monoclinic fluorobenzoic acid (No. 14) / r2SCAN+rVV10 / electron mass parallel to the b-axis: 1.5 m0 / electron m* (∥ a): 8.1 m0